First-principles data

Compound & System & Method & Remark & in-plane surface stress τ in the direction of the 3.20 Å cell vector (positive in tension) [N/m] & Surface stress perpendicular to the 3.20 Å cell edge (tensile positive) [N/m] & Magnitude of the shear component of the surface stress along the 3.20 Å axis [N/m] \\
\hline
a free-standing (110) film of 8 cation layers cut from rutile (P42/mnm) SnO2 & bare & r²SCAN+rVV10 & not checked against measurements & 3.13 & -0.88 & 0.00 \\